With PET-OMAD-S (machine-learned potential), we obtain for the Ga<sub>Al</sub> defect in Ti<sub>4</sub>AlC<sub>2</sub>As (P-6m2, #187) (site fraction 1/4) a substitution energy E<sub>sub</sub> of -0.27 eV. Calculations on the Sc<sub>Nb</sub> defect in NbTa<sub>3</sub>O<sub>8</sub> (P4/mmm, #123) (site fraction 1/4) with DFT-PBE yield a substitution energy E<sub>sub</sub> of -4.32 eV. With r²SCAN+D3(BJ)-ATM, we obtain for the Si<sub>N</sub> defect (site 7 of 8) in YSc<sub>5</sub>In<sub>2</sub>N<sub>8</sub> (R3m, #160) (site fraction 1/24) (remark: doubtful: it includes the strain energy of another functional's geometry) a substitution energy E<sub>sub</sub> of 5.93 eV. With rVV10, we obtain for Ge substituting for Sb in Al2PSb (P-4m2) (1 in 8) a substitution energy E<sub>sub</sub> of 0.68 eV.